crystal	system	theory	remark	Arrhenius parameter E_a of molecular desorption at 400 °C [eV]	decadic logarithm of the molecular desorption rate constant in s⁻¹ at 250 °C	decadic logarithm of the molecular desorption rate constant in s⁻¹ at 400 °C	decadic logarithm of the molecular desorption rate constant in s⁻¹ at 550 °C
adsorbate-free amorphous HfO2	MoO2Cl2 adsorbed on a full inhibitor layer of aniline (bound by aniline → C6H6N* + H*; 1.7 per nm²), less one molecule per cell,, A = 1.19 nm² per cell	transition-state theory on rev-vdW-DF2//r2SCAN+rVV10	not checked against measurements; one patch of a glass that a learned potential made; the reference layer relaxed to a lower form; with estimated vibrations	1.56	1.9	5.3	7.4